DFT results

| compound | space group | method | result |
|---|---|---|---|
| AlFeGe | P4/nmm | r²SCAN | max. atomic moment 1.62 Bohr magnetons; saturation magnetic polarisation J_s 0.00 T; absolute DOS spin polarization at E_F 0.00 %; min(E_non-FM) − E_FM -48 meV per magnetic atom |
| FeBiSr2O6 | P2_1/m | r2SCAN+U | max. atomic moment 3.96 Bohr magnetons; saturation magnetic polarisation J_s 0.00 T; min(E_non-FM) − E_FM -129 meV per magnetic atom |